Crystal, System, Theory, Remark, Formation energy (charge +1) [eV]
"a-O-W (25 at.% W, balance O)", "hydrogen interstitial (H_i), mean over sites, Fermi level at the valence band's top, against H2 molecules", HSE, this method failed its lab check; a learned potential made the glass, -3.90